Simulation summary

With r2SCAN+rVV10, we obtain for RbLiMnTe2 (space group I-4m2) a volume of 30 Å³/atom. Calculations on TiCr2 (space group Fd-3m) with r2SCAN meta-GGA yield a density of 6.36 g/cm³, an energy above competing phases of 81 meV/atom and a states at Fermi level of 0.48 per eV per atom.